trigonal La2O3 (0001) on SrTiO3 (100); r²SCAN+rVV10 with HSE06 band edges; valence offset (film less substrate) 0.156 eV; conduction offset (film less substrate) 2.09 eV
BaO (100) on AgAuF4 (100); r²SCAN+rVV10 with HSE06 band edges; valence offset (film less substrate) 1.17 eV; conduction offset (film less substrate) 2.09 eV
SnS2 (0001) on Al2TiO5 (010); r²SCAN+rVV10 with HSE06 band edges; valence offset (film less substrate) 1.59 eV; conduction offset (film less substrate) -0.849 eV
GdAlO3 (110) on rhombohedral LaAlO3 (0001), lattice match 3; r²SCAN+rVV10 with HSE06 band edges (remark: 4f levels left out); valence offset (film less substrate) -0.208 eV; conduction offset (film less substrate) 1.39 eV
CaO2H2 (0001) on tetragonal ZrO2 (101); r²SCAN+rVV10 with HSE06 band edges; valence offset (film less substrate) -0.456 eV; conduction offset (film less substrate) -0.00584 eV
InNbO4 (110) on GdAlO3 (100); r²SCAN+rVV10 with HSE06 band edges (remark: 4f levels left out); valence offset (film less substrate) 0.504 eV; conduction offset (film less substrate) -1.46 eV
NaCl (100) on CuInS2 (101), lattice match 2; r²SCAN+rVV10 with HSE06 band edges; valence offset (film less substrate) -2.05 eV; conduction offset (film less substrate) 3.45 eV
NaCl (100) on MnSe (100); r²SCAN+rVV10 with HSE06 band edges; valence offset (film less substrate) -3.87 eV; conduction offset (film less substrate) 0.623 eV
hexagonal GaN (10-10) on TeO3 (01-12); r²SCAN+rVV10 with HSE06 band edges; valence offset (film less substrate) 1.70 eV; conduction offset (film less substrate) 1.75 eV
MgSb2O6 (001) on Si (111); r²SCAN+rVV10 with HSE06 band edges; valence offset (film less substrate) -2.92 eV; conduction offset (film less substrate) -0.760 eV
MgPdF6 (01-12) on rhombohedral Al2O3 (01-12); r²SCAN+rVV10 with HSE06 band edges; valence offset (film less substrate) -0.868 eV; conduction offset (film less substrate) -4.83 eV
MgBr2 (0001) on NaNO3 (0001); r²SCAN+rVV10 with HSE06 band edges; valence offset (film less substrate) 0.364 eV; conduction offset (film less substrate) 0.693 eV
MgI2 (0001) on Ag5SbS4 (110); r²SCAN+rVV10 with HSE06 band edges; valence offset (film less substrate) -0.826 eV; conduction offset (film less substrate) 1.83 eV
Cmce Ba2PdF6(100) on P4/nmm PrOCl(001); r²SCAN+rVV10 with HSE06 band edges (remark: 4f levels left out); valence offset (film less substrate) -0.883 eV; conduction offset (film less substrate) -2.75 eV
cubic ZnS (110) on CaCN2 (01-12), lattice match 2; r²SCAN+rVV10 with HSE06 band edges; valence offset (film less substrate) 0.0931 eV; conduction offset (film less substrate) -1.36 eV
SiO2 (001) [P41212] on KAlF4 (001); r²SCAN+rVV10 with HSE06 band edges; valence offset (film less substrate) 1.79 eV; conduction offset (film less substrate) -0.353 eV